When BaPr$_{2}$S$_{5}$Zn [I4/mcm] is calculated with r2SCAN meta-GGA (remark: 4f levels left out), the calculated energy gap is 1.58 eV.
When B$_{26}$IrN$_{27}$ [Cm] is calculated with r2SCAN+rVV10, the net spin moment is 0.00 μB/atom.
We ran r2SCAN meta-GGA on La$_{2}$Rh$_{2}$Zn$_{15}$ [R$\bar{3}$m] and found that its net spin moment is 0.00 μB/atom.
When AlB$_{3}$Co$_{10}$ [Fm$\bar{3}$m] is calculated with r2SCAN meta-GGA, the maximum local magnetic moment is 1.73 μB, the magnetic polarization J is 1.06 T, the Fermi-level spin polarization magnitude is 68 % and the energy by which FM order is favored over the best competing order is 65 meV per magnetic atom.
When As$_{4}$Ga$_{4}$HgSe [R3m] is calculated with TASK, the calculated energy difference ΔE$_{g}$ between the smallest direct and fundamental band gaps in TASK is 0.00 eV.
We ran r2SCAN meta-GGA on Ga$_{7}$NaSr$_{2}$ [C222] and found that its net spin moment is 0.00 μB/atom.
We ran r2SCAN meta-GGA on the (331) surface of antifluorite Rb2Se [Fm-3m] and found that its specific surface energy is 0.22 J m⁻².
When the (100) CdMg$_{3}$Te$_{4}$ surface [P$\bar{4}$3m] is calculated with RPBE, the RPBE adsorption energy of H is 1.58 eV.